compound  system  theory  remark  energy referenced to the polar Pca21 structure [meV per formula unit]
antipolar orthorhombic Hf₀.₅Zr₀.₅O₂ (space group Pbca) in which lanthanum and aluminum substitute for 6.25% and 6.25% of the cations, respectively, and 3.12% of the oxygen sites are left empty to compensate  zero stress, one Hf₁₄Zr₁₄La₂Al₂O₆₂ special quasirandom structure (SQS)  r²SCAN  not checked against measurements; the polar phase is strongly distorted  -1.7
Pbcn HfO₂ with Si on 6.25% of the cation sublattice and 1.56% of the O sublattice vacant, uncompensated  zero stress, one Hf₃₀Si₂O₆₃ special quasirandom structure (SQS)  r²SCAN  not checked against measurements  19.3
P42/nmc-phase ZrO₂ whose cation sites are 18.8% Dy and whose O sites are 4.69% vacant, the vacancies compensating the dopant  zero stress, one Zr₂₆Dy₆O₆₁ special quasirandom structure (SQS)  r2SCAN+rVV10  this method missed its lab check; the polar phase is strongly distorted; a more distorted form of the stress-free polar phase is lower; nearer to cubic than to tetragonal  -74.1
Hf₀.₅Zr₀.₅O₂ + 12.5 at.% Gd (cation basis), orthorhombic Pbca, antipolar, with 3.12% of O sites empty to balance the dopant charge  zero stress, one Hf₁₄Zr₁₄Gd₄O₆₂ special quasirandom structure (SQS)  r²SCAN  not checked against measurements  0.2
monoclinic (P21/c) HfO2 with In on 6.25% of the cation sites and Ta on 6.25% of the cation sites  stress-free, one quasi-random Hf28In2Ta2O64 cell  r²SCAN  not checked against measurements  -54.3
HfO₂:Y,Ti (P21/c monoclinic), Y on 6.25% and Ti on 3.12% of cation sites, compensating vacancies on 1.56% of O sites  zero stress, one Hf₂₉Y₂TiO₆₃ special quasirandom structure (SQS)  PBEsol  not checked against measurements  -55.9
Pbcn-phase HfO₂ supercell with 12.5 Gd and 6.25 Ti substituents per 100 cation sites and 3.12 charge-compensating vacancies per 100 O sites  zero stress, one Hf₂₆Gd₄Ti₂O₆₂ special quasirandom structure (SQS)  r2SCAN+rVV10  not checked against measurements; the polar phase is strongly distorted  117.1
gadolinium-doped ZrO₂, monoclinic P21/c polymorph, 12.5% cation-site substitution, 3.12% of O sites vacant as compensation  zero stress, one Zr₂₈Gd₄O₆₂ special quasirandom structure (SQS)  PBEsol  not checked against measurements; a more distorted form of the stress-free polar phase is lower  -38.5
antipolar orthorhombic (Pbca) ZrO2 with La on 6.25% of the cation sites and compensating vacancies on 1.56% of the O sites, with the dopants filling adjacent cation planes in turn, normal to the polar phase's b axis  stress-free, Zr30La2O63 cell  LDA  not checked against measurements  -11.0
monoclinic P21/c HfO₂ co-doped with Gd (6.25%) and Nb (6.25%) on the cation sublattice  zero stress, one Hf₂₈Gd₂Nb₂O₆₄ special quasirandom structure (SQS)  r²SCAN  not checked against measurements  -49.9
ZrO₂:Gd,Ge (P21/c monoclinic), Gd on 12.5% and Ge on 6.25% of cation sites, compensating vacancies on 3.12% of O sites  zero stress, one Zr₂₆Gd₄Ge₂O₆₂ special quasirandom structure (SQS)  HSE06 on r2SCAN+rVV10 geometries  not checked against measurements; the polar phase is strongly distorted  -14.4
Hf₀.₅Zr₀.₅O₂ + 6.25 at.% Mg (cation basis), orthorhombic Pbca, antipolar, with 3.12% of O sites empty to balance the dopant charge  zero stress, one Hf₁₅Zr₁₅Mg₂O₆₂ special quasirandom structure (SQS)  r²SCAN  not checked against measurements  -8.3
non-polar orthorhombic (Pbcn) HfO2 with Al on 6.25% of the cation sites and compensating vacancies on 1.56% of the O sites, with the dopants filling adjacent cation planes in turn, normal to the polar phase's b axis  no external stress, supercell composition Hf₃₀Al₂O₆₃  r2SCAN+rVV10  not checked against measurements  45.6
HfO₂ (Pbcn, SG 60) with titanium at 6.25% of cation sites  zero stress, one Hf₃₀Ti₂O₆₄ special quasirandom structure (SQS)  HSE06 on r2SCAN+rVV10 geometries  not checked against measurements  -25.0
P42/nmc-phase Hf₀.₅Zr₀.₅O₂ whose cation sites are 18.8% Sb and whose O sites are 4.69% vacant, the vacancies compensating the dopant  zero stress, one Hf₁₃Zr₁₃Sb₆O₆₁ special quasirandom structure (SQS)  HSE06 on r2SCAN+rVV10 geometries  the same calculation in r2SCAN+rVV10 missed its lab check; the tetragonal cell is distorted, and is tetragonal only on average  -5.0
Hf₀.₅Zr₀.₅O₂ (Pbcn, SG 60) with tellurium at 3.12% of cation sites  zero stress, one Zr₁₆Hf₁₅TeO₆₄ special quasirandom structure (SQS)  HSE06 on r2SCAN+rVV10 geometries  not checked against measurements  26.0
baddeleyite-type (P21/c) Hf₀.₂₅Zr₀.₇₅O₂ with 3.12% of O sites left empty and no charge compensation of the vacancies  zero stress, one Zr₂₄Hf₈O₆₂ special quasirandom structure (SQS)  r²SCAN  not checked against measurements  -45.5
tetragonal (P42/nmc) Hf0.5Zr0.5O2 with Gd on 3.12% of the cation sites, Ga on 3.12% of the cation sites and compensating vacancies on 1.56% of the O sites  stress-free, one quasi-random Hf15Zr15GdGaO63 cell  HSE06 on r2SCAN+rVV10 geometries  the same calculation in r2SCAN+rVV10 missed its lab check  13.7
Ce-doped monoclinic ZrO₂ (P21/c) with 12.5% of the cations substituted and the dopants clustered on neighboring sites  no external stress, supercell composition Zr₂₈Ce₄O₆₄  r2SCAN+rVV10  not checked against measurements  -7.5
ZrO₂:Gd,Ge (P21/c monoclinic), Gd on 6.25% and Ge on 3.12% of cation sites, compensating vacancies on 1.56% of O sites  zero stress, one Zr₂₉Gd₂GeO₆₃ special quasirandom structure (SQS)  HSE06 on r2SCAN+rVV10 geometries  not checked against measurements  -48.6
Ti-doped t-Hf₀.₅Zr₀.₅O₂ (P42/nmc, 9.38% Ti on cation sites)  zero stress, one Zr₁₅Hf₁₄Ti₃O₆₄ special quasirandom structure (SQS)  r2SCAN+rVV10  this method missed its lab check  28.6
m-phase ZrO₂ (P21/c) with a tellurium content of 12.5% of all cations  zero stress, one Zr₂₈Te₄O₆₄ special quasirandom structure (SQS)  r²SCAN  not checked against measurements  -48.6
monoclinic P21/c ZrO₂ co-doped with Gd (6.25%) and Nb (6.25%) on the cation sublattice  zero stress, one Zr₂₈Gd₂Nb₂O₆₄ special quasirandom structure (SQS)  HSE06 on r2SCAN+rVV10 geometries  not checked against measurements  -51.0
Pbcn-phase Hf₀.₅Zr₀.₅O₂ with Ga and Nb substituting 12.5% and 12.5% of the cations, respectively  zero stress, one Hf₁₂Zr₁₂Ga₄Nb₄O₆₄ special quasirandom structure (SQS)  PBEsol  not checked against measurements  25.3